| Crystal | Theory | Closest C(ads)–Cu(surf) contact [Å] | r(C–H) within the adsorbate [Å] | d(C–C) in the adsorbate [Å] |
|---|---|---|---|---|
| C2H4/Cu(111) | rev-vdW-DF2 | 2.24 | 1.09 | 1.38 |